First-principles data

Crystal	Space group	Case	Theory	Remark	Result
monoclinic ZrSi5N8	Pm	-	GFN1-xTB (tight binding)	-	transverse sound velocity v_t of the polycrystalline aggregate 3.933 km/s; elastic Debye temperature θ_D 574.5 K
tetragonal La2MnAlO6	P4/mmm	-	SCAN	doubtful	spin polarization around the Fermi energy 71.26 %
trigonal NaFe2O3	P-3m1	uniaxial [1-100] strain of +1.5%	PBE	not the ground state	average strain perpendicular to the loading direction -0.432 %
monoclinic ordered Sn0.2Si0.8C	Cm	-	GFN1-xTB (tight binding)	-	transverse sound velocity v_t of the polycrystalline aggregate 5.405 km/s; elastic Debye temperature θ_D 788.5 K
tetragonal ordered Sn0.5Si0.5C	P-4m2	under biaxial strain of +0.8% in the (001) plane	PBE	without LO-TO splitting	top zone-centre optical mode 678 cm^-1
tetragonal ordered Cd0.2Zn0.8Se	I-4m2	uniaxial [110] strain of -0.8%	PET-OMat-S (machine-learned potential)	-	E(ε) − E(0) 0.188 meV/atom; σ (uniaxial, tension positive) -0.317 GPa
Al2AsP	P-4m2	-0.5% uniaxial strain along [110]	PBE+D3(BJ)	doubtful: it includes the strain energy of another functional's geometry	E(ε) − E(0) -0.433 meV/atom
hexagonal Fe2AsCl	P-6m2	-	PBEsol	-	electronic density of states near the Fermi level (within about 0.2 eV) 0.955 states/eV per atom; ⟨v_F⟩ 1.931 10⁵ m/s; spin polarization around the Fermi energy -47.62 %; maximum local spin moment 1.868 μB